Calculated properties

Crystal  Case  Method  Remark  Change in electrostatic potential difference across the slab (vacuum above minus vacuum below) [mV]  Reversible 2D polarisation P⊥ (half the absolute change in perpendicular dipole moment per unit area) [pC/m]
an antiparallel bilayer of CdI2-type PbCl2 sliding from AbC AcB to AbC BaC stacking  sites lettered from the bottom, anions in capitals  HSE06-D3(BJ) on r²SCAN+rVV10 geometries  not checked against measurements  201.1  0.890